Computed values

Compound & Space group & Case & Functional & Remark & Result \\
\hline
InRu3Ta2 & P4/mmm & neutral In antisite on the Ru site (next to 6 Ru and 8 Ta), vs. pure elements, 24 atoms/cell & PBEsol & - & formation energy 2.38 eV \\
IrNi2 & I4/mmm & - & PET-OMAD-S (machine-learned potential) & - & volume 11.7 Å³ per atom \\
Hf3S3Se2Te & - & sheet & mTASK & doubtful & electron affinity 4.33 eV \\
(001)-oriented tetragonal gadolinium niobate surface & - & 11.0 Å thick film & HSE06 & - & largest spin moment on one atom 6.939 μB \\
Cr3KS5 & C2/m & neutral missing S atom (site 4 of 5), vs. pure elements, 36 atoms/cell & optB88-vdW & not the ground state; doubtful: it includes the strain energy of another functional's geometry & formation energy 3.25 eV \\
(010)-oriented BiCuSnTe3 surface & P21/m & 8.5 Å thick film & LDA & - & electron affinity 4.12 eV \\
(010)-oriented AgCoF4 surface & Cmmm & 7.2 Å thick film & r²SCAN & not the ground state & surface energy 0.22 J/m² \\
AgAlSe2 & R-3m & neutral Se-on-Al antisite, 28-atom cell, from the pure elements & r²SCAN & - & formation energy 4.34 eV \\